With PBEsol, we obtain for N grain-boundary diffusion in fcc Rh along the Σ5 (210)[001] symmetric tilt boundary (remark: the same calculation in r2SCAN missed its lab check) a segregation energy from its most stable site in bulk Rh (negative if bound) of -1.23 eV.